When an O atom (bonded to 2 Ga and 1 Zn; 3.67 Å from the defect) at interstitial H (charge +1; as a hydroxyl; nearest metals Ga at 2.4 Å, Ga at 2.4 Å, Ga at 2.5 Å, Ga at 2.9 Å and Zn at 3.1 Å) in amorphous GaZnO_x (Ga/Zn = 5/1) is calculated with HSE06 on r2SCAN geometries (remark: such values missed their lab check; a learned potential made the glass), the nuclear quadrupole coupling constant C_Q of ¹⁷O is 6.38 MHz.
We ran r2SCAN on an O atom (bonded to 3 In; to 4 In without the defect; 3.85 Å from the defect) at an O vacancy with one H 2.3 Å away (charge -1; as H on metal; the missing O was bonded to 3 In; the metals nearest to the vacant site are In at 1.5 Å, In at 1.9 Å, In at 2.3 Å, In at 3.1 Å and In at 3.5 Å) in amorphous mixed oxide of indium, gallium and zinc in the atomic proportions 10:1:1 (remark: such values missed their lab check; a learned potential made the glass; it may ionize in a larger cell; metals trap two of the electrons, and in HSE06 such forms are almost never as stable as charge +1) and found that its nuclear quadrupole coupling constant C_Q of ¹⁷O is 4.23 MHz and its asymmetry η_Q of the quadrupole coupling tensor is 0.27.
When an O atom (bonded to 1 In and 2 Ga; 2.99 Å from the defect) at an O vacancy (charge 0; the missing O was bonded to 1 In, 1 Ga and 1 Zn; nearest metals Ga at 1.5 Å, In at 1.6 Å, Zn at 2.2 Å, Ga at 3.3 Å and Ga at 3.6 Å) in amorphous mixed oxide of indium, gallium and zinc in the atomic proportions 1:4:1 is calculated with HSE06 on r2SCAN geometries (remark: such values missed their lab check; a learned potential made the glass), the nuclear quadrupole coupling constant C_Q of ¹⁷O is 5.64 MHz.
We ran HSE06 on r2SCAN geometries on an O atom (neighbours Ga at 1.90 Å (which has 5 O), In at 2.06 Å (5 O), In at 2.12 Å (6 O); 2.75 Å from the defect) at interstitial H (charge -1; as H on metal; nearest metals In at 1.8 Å, In at 2.0 Å, Ga at 2.9 Å, In at 3.1 Å and In at 3.3 Å) in amorphous InGaO_x (In/Ga = 3/1) (remark: such values missed their lab check; a learned potential made the glass; usually not the lowest form at this charge) and found that its nuclear quadrupole coupling constant C_Q of ¹⁷O is 4.37 MHz and its asymmetry η_Q of the quadrupole coupling tensor is 0.71.
We ran r2SCAN with semicore states on an O atom (bonded to 2 Ga and 2 Zn at 1.89 to 2.04 Å) in amorphous mixed oxide of indium, gallium and zinc in the atomic proportions 1:2:1 (pristine structure from quench run 5) (remark: such values missed their lab check; a learned potential made the glass) and found that its nuclear quadrupole coupling constant C_Q of ¹⁷O is -1.89 MHz.
When an O atom (bonded to 2 In and 1 Ga at 1.86 to 2.11 Å) in amorphous In-Ga oxide (In:Ga = 2:1) (defect-free, quenched sample 6) is calculated with r2SCAN with semicore states (remark: such values missed their lab check; a learned potential made the glass), the nuclear quadrupole coupling constant C_Q of ¹⁷O is 4.69 MHz.
When an O atom (bonded to 1 Ga and 3 Zn at 1.94 to 2.05 Å) in amorphous Ga-Zn oxide (Ga:Zn = 1:1) (defect-free, quenched sample 6) is calculated with r2SCAN with semicore states (remark: such values missed their lab check; a learned potential made the glass), the nuclear quadrupole coupling constant C_Q of ¹⁷O is 1.57 MHz.
When an O atom (bonded to 4 Zn; 3.53 Å from the defect) at an O vacancy (charge +2; the missing O was bonded to 2 Ga and 2 Zn; nearest metals Zn at 2.1 Å, Ga at 2.5 Å, Ga at 2.6 Å, Ga at 2.6 Å and Zn at 2.7 Å) in amorphous GaZnO_x (Ga/Zn = 1/2) is calculated with HSE06 on r2SCAN geometries (remark: such values missed their lab check; a learned potential made the glass), the nuclear quadrupole coupling constant C_Q of ¹⁷O is 2.23 MHz.
When an O atom (bonded to 4 In; 3.28 Å from the defect) at interstitial H (charge -1; as H on metal; nearest metals In at 1.8 Å, Zn at 2.6 Å, In at 3.1 Å, Zn at 3.1 Å and Zn at 3.1 Å) in amorphous InZnO_x (In/Zn = 1/1) is calculated with LAK on r2SCAN geometries (remark: such values missed their lab check; a learned potential made the glass; usually not the lowest form at this charge), the nuclear quadrupole coupling constant C_Q of ¹⁷O is 2.62 MHz.
When an O atom (bonded to 2 Ga and 2 Zn; 2.86 Å from the defect) at interstitial H (charge -1; as a hydroxyl; nearest metals Zn at 2.3 Å, Zn at 2.5 Å, Ga at 2.6 Å, Ga at 2.6 Å and Zn at 2.7 Å) in amorphous In-Ga-Zn oxide (In:Ga:Zn = 1:3:6) is calculated with HSE06 on r2SCAN geometries (remark: such values missed their lab check; a learned potential made the glass; it may ionize in a larger cell; metals trap two of the electrons, and in HSE06 such forms are almost never as stable as charge +1), the nuclear quadrupole coupling constant C_Q of ¹⁷O is -3.37 MHz.
We ran r2SCAN with semicore states on an O atom (bonded to 1 In and 3 Zn at 1.86 to 2.20 Å) in amorphous InZnO_x (In/Zn = 1/3) (pristine structure from quench run 7) (remark: such values missed their lab check; a learned potential made the glass) and found that its nuclear quadrupole coupling constant C_Q of ¹⁷O is 3.79 MHz.
We ran LAK on r2SCAN geometries on an O atom (bonded to 3 Ga; 3.46 Å from the defect) at interstitial H (charge +1; as a hydroxyl; nearest metals Ga at 2.5 Å, Ga at 2.6 Å, In at 2.8 Å, Ga at 2.8 Å and In at 2.9 Å) in amorphous InGaO_x (In/Ga = 1/5) (remark: such values missed their lab check; a learned potential made the glass) and found that its nuclear quadrupole coupling constant C_Q of ¹⁷O is 3.90 MHz.
When an O atom (bonded to 1 In, 2 Ga and 1 Zn; 3.63 Å from the defect) at an O vacancy (charge +2; the missing O was bonded to 1 In, 1 Ga and 1 Zn; nearest metals Zn at 2.3 Å, In at 2.4 Å, Ga at 2.6 Å, In at 3.0 Å and In at 3.2 Å) in amorphous In-Ga-Zn oxide (In:Ga:Zn = 2:3:1) is calculated with LAK on r2SCAN geometries (remark: such values missed their lab check; a learned potential made the glass; includes a lasting rearrangement of the glass), the nuclear quadrupole coupling constant C_Q of ¹⁷O is 3.65 MHz.
When an O atom (bonded to 3 Ga; 3.64 Å from the defect) (the lower in coupling of 2 such) at interstitial H (charge +1; as a hydroxyl; nearest metals Ga at 2.3 Å, Ga at 2.4 Å, Ga at 2.6 Å, Ga at 3.3 Å and Ga at 3.3 Å) in amorphous GaZnO_x (Ga/Zn = 2/1) is calculated with r2SCAN (remark: such values missed their lab check; a learned potential made the glass; the sign means little, as η is near 1), the nuclear quadrupole coupling constant C_Q of ¹⁷O is 4.26 MHz and the asymmetry η_Q of the quadrupole coupling tensor is 0.93.
When an O atom (bonded to 1 In and 2 Ga at 1.77 to 2.10 Å) in amorphous InGaO_x (In/Ga = 1/2) (pristine structure from quench run 5) is calculated with r2SCAN with semicore states (remark: such values missed their lab check; a learned potential made the glass), the nuclear quadrupole coupling constant C_Q of ¹⁷O is 4.26 MHz.
We ran HSE06 on r2SCAN geometries on an O atom (bonded to 3 In; 2.88 Å from the defect) at an O vacancy holding one H (charge -1; as H on metal; the missing O was bonded to 2 In and 2 Ga; nearest metals Ga at 2.3 Å, In at 2.3 Å, Ga at 2.5 Å, In at 2.7 Å and Ga at 2.8 Å) in amorphous InGaO_x (In/Ga = 1/1) (remark: such values missed their lab check; a learned potential made the glass; it may ionize in a larger cell; metals trap two of the electrons, and in HSE06 such forms are almost never as stable as charge +1) and found that its nuclear quadrupole coupling constant C_Q of ¹⁷O is 5.11 MHz.
When an O atom (bonded to 3 In and 1 Zn at 1.95 to 2.23 Å) in amorphous mixed oxide of indium, gallium and zinc in the atomic proportions 2:1:2 (pristine structure from quench run 7) is calculated with LAK on r2SCAN geometries (remark: such values missed their lab check; a learned potential made the glass), the nuclear quadrupole coupling constant C_Q of ¹⁷O is -1.93 MHz.
When an O atom (bonded to 4 In and 1 Zn at 2.14 to 2.51 Å) in amorphous mixed oxide of indium, gallium and zinc in the atomic proportions 5:1:3 (pristine structure from quench run 6) is calculated with LAK on r2SCAN geometries (remark: such values missed their lab check; a learned potential made the glass), the nuclear quadrupole coupling constant C_Q of ¹⁷O is 3.04 MHz.
When an O atom (bonded to 1 Ga and 3 Zn; to 1 Ga and 2 Zn without the defect; 2.63 Å from the defect) at interstitial H (charge -1; as H on metal; nearest metals Zn at 1.6 Å, Zn at 1.7 Å, Ga at 3.0 Å, Ga at 3.1 Å and Zn at 3.6 Å) in amorphous mixed oxide of indium, gallium and zinc in the atomic proportions 1:1:4 is calculated with HSE06 on r2SCAN geometries (remark: such values missed their lab check; a learned potential made the glass; usually not the lowest form at this charge), the nuclear quadrupole coupling constant C_Q of ¹⁷O is -2.73 MHz.
When an O atom (bonded to 3 Ga at 1.87 to 1.95 Å) in Ga2O3 (amorphous) (pristine structure from quench run 7) is calculated with r2SCAN with semicore states (remark: such values missed their lab check; a learned potential made the glass), the nuclear quadrupole coupling constant C_Q of ¹⁷O is 5.45 MHz.
We ran HSE06 on r2SCAN geometries on an O atom (bonded to 2 In and 2 Zn; 2.29 Å from the defect) at interstitial H (charge +1; as a hydroxyl; nearest metals Zn at 2.4 Å, Zn at 2.4 Å, Zn at 2.5 Å, Zn at 2.6 Å and In at 2.8 Å) in amorphous InZnO_x (In/Zn = 1/2) (remark: such values missed their lab check; a learned potential made the glass) and found that its nuclear quadrupole coupling constant C_Q of ¹⁷O is 1.77 MHz.
When an O atom (bonded to 1 In and 2 Ga; 2.84 Å from the defect) at an O vacancy with one H 2.1 Å away (charge -1; as H on metal; the missing O was bonded to 1 Ga and 3 Zn; the metals nearest to the vacant site are Ga at 1.5 Å, Zn at 1.7 Å, Zn at 1.8 Å, Zn at 2.0 Å and Zn at 3.3 Å) in amorphous In-Ga-Zn oxide (In:Ga:Zn = 1:1:2) is calculated with HSE06 on r2SCAN geometries (remark: such values missed their lab check; a learned potential made the glass; it may ionize in a larger cell; metals trap two of the electrons, and in HSE06 such forms are almost never as stable as charge +1), the nuclear quadrupole coupling constant C_Q of ¹⁷O is 5.93 MHz.
When an O atom (bonded to 1 In, 2 Ga and 1 Zn; 2.73 Å from the defect) at an O vacancy holding one H (charge +1; as H on metal; the missing O was bonded to 2 In, 1 Ga and 1 Zn; nearest metals Ga at 1.7 Å, In at 2.2 Å, In at 2.3 Å, Zn at 2.7 Å and Ga at 3.2 Å) in amorphous mixed oxide of indium, gallium and zinc in the atomic proportions 3:1:1 is calculated with LAK on r2SCAN geometries (remark: such values missed their lab check; a learned potential made the glass; includes a lasting rearrangement of the glass), the nuclear quadrupole coupling constant C_Q of ¹⁷O is -3.82 MHz.
When an O atom (bonded to 1 Ga and 3 Zn; 2.71 Å from the defect) at an O vacancy holding one H (charge +1; as H on metal; the missing O was bonded to 1 Ga and 2 Zn; nearest metals Zn at 1.7 Å, Zn at 1.9 Å, Ga at 2.4 Å, Zn at 2.8 Å and Zn at 2.8 Å) in amorphous GaZnO_x (Ga/Zn = 1/5) is calculated with LAK on r2SCAN geometries (remark: such values missed their lab check; a learned potential made the glass), the nuclear quadrupole coupling constant C_Q of ¹⁷O is -2.85 MHz.